ZnTlSb (Pnma) by r²SCAN+rVV10 → average Bader charge of Zn 0.28 e, average Bader charge of Tl 0.32 e, average Bader charge of Sb -0.60 e
Ac3Pt4Si2 (C2/m, monoclinic) by r2SCAN → average Bader charge of Ac 1.80 e, average Bader charge of Pt -1.52 e, average Bader charge of Si 0.33 e
Ru2NbIn (Fm-3m, cubic) by r2SCAN → average Bader charge of Ru -0.88 e, average Bader charge of Nb 1.31 e, average Bader charge of In 0.44 e
Zr2CuAl (Amm2) by r2SCAN → average Bader charge of Zr 1.09 e, average Bader charge of Cu -1.69 e, average Bader charge of Al -0.49 e
Mn3Ge5 (P-4n2, tetragonal) by r2SCAN → average Bader charge of Mn 0.46 e, average Bader charge of Ge -0.28 e
RbHgFe2I8 (P1, triclinic) by r²SCAN+U+rVV10 → average Bader charge of Rb 0.83 e, average Bader charge of Hg 0.47 e, average Bader charge of Fe 1.08 e, average Bader charge of I -0.43 e
CoNi3Zn (P21/m, monoclinic) by r2SCAN → average Bader charge of Co 0.13 e, average Bader charge of Ni -0.13 e, average Bader charge of Zn 0.26 e
Zr3Ir2PdZn2Al (Amm2, orthorhombic) by r2SCAN → average Bader charge of Zr 1.67 e, average Bader charge of Ir -2.31 e, average Bader charge of Pd -1.75 e, average Bader charge of Zn -0.09 e, average Bader charge of Al 1.51 e